DFT results

When La6FeBi2 [Fm-3m, cubic] is calculated with r2SCAN+rVV10, the electric field gradient Vzz at La is 10.2 ×10²¹ V/m², the EFG asymmetry parameter η at the La site is 0.00, the magnitude of CQ(La) is 50.8 MHz, the highest NQR transition frequency for La is 10.9 MHz, the electric field gradient Vzz at Fe is 0.00 ×10²¹ V/m² and the electric field gradient Vzz at Bi is 0.00 ×10²¹ V/m².

When Sr5Ag2N [Fmmm, orthorhombic] is calculated with r2SCAN+rVV10, the interband part of Im ε(ω) at a photon energy of 3 eV is 6.0 and the interband part of Im ε(ω) at a photon energy of 5 eV is 2.3.

We ran r2SCAN+U on Sr2YFeO5 [Cmc21, orthorhombic] and found that its minimum iron–oxygen bond distance d_min is 1.87 Å, its minimum yttrium–oxygen bond distance d_min is 2.25 Å and its minimum strontium–oxygen bond distance d_min is 2.52 Å.

When C6H18MnN4Se3Sn [P-1] is calculated with r2SCAN+rVV10, the me* at 6° from b is 0.62 m₀, the me* (12° from [100]) is 5.5 m₀ and the electron effective mass in a direction tilted 2 degrees from the perpendicular to the ab plane is 45 m₀.